DFT results

Compound; Symmetry; Method; Formation energy from the elements [eV per atom]
InGa₄P₂Sb₃; R3m, rhombohedral; PBEsol; -0.2